Computed values

| compound | method | remark | adatom binding energy relative to the free atom (negative = bound) [eV] |
|---|---|---|---|
| In_1 on Pt(111) | r²SCAN+rVV10 | this method missed its lab check on metal adatoms; the program warned about an electronic state | -4.174 |
| Pt_1 on W(211) | r²SCAN+rVV10 | this method missed its lab check on metal adatoms; the program warned about an electronic state; the slab's magnetism may be an artefact | -7.125 |
| isolated Os adatom on clean β-Si3N4(0001) | DFT-PBEsol | the same calculation in r2SCAN+rVV10 missed its lab check on metal adatoms; the surface is metastable, as it has a lower form | -6.798 |
| lone W adatom on the Ag-alloyed Al(111) surface, with Ag in 25% of top-layer sites | r²SCAN+rVV10 | this method missed its lab check on metal adatoms; a lower site may have been missed; the adatom is metastable, as it's lower once it enters or rearranges the surface; functionals disagree on its spin; the added element's arrangement is assumed | -3.367 |
| a single Sb adatom on Cu(110) | r²SCAN+rVV10 | not checked against measurements | -4.236 |
| single Co adatom on one pseudomorphic layer of Cu grown on Rh(111) | RPBE | the same calculation in r2SCAN+rVV10 missed its lab check on metal adatoms; the added element's arrangement is assumed | -2.594 |
| Ni₁ on 3% biaxially strained (tensile) monolayer WSe2 | rev-vdW-DF2 | the same calculation in r2SCAN+rVV10 missed its lab check on metal adatoms; the adatom is metastable, as it's lower once it enters or rearranges the surface; the program warned about an electronic state | -2.940 |
| Ge_1 on Pd(111) | RPBE | not checked against measurements; the slab's magnetism may be an artefact | -4.716 |
| Hf_1 on Mo(211) | r²SCAN+rVV10 | this method missed its lab check on metal adatoms; the slab's magnetism may be an artefact | -6.876 |
| isolated Ag adatom on Ru(0001) under 3% biaxial compressive strain | RPBE | the same calculation in r2SCAN+rVV10 missed its lab check on metal adatoms | -2.106 |
| isolated Co adatom on Ir(111) under 1.5% biaxial compressive strain | DFT-PBEsol | the same calculation in r2SCAN+rVV10 missed its lab check on metal adatoms | -4.541 |
| N_1 on Ta(100) | DFT-PBEsol | not checked against measurements | -8.883 |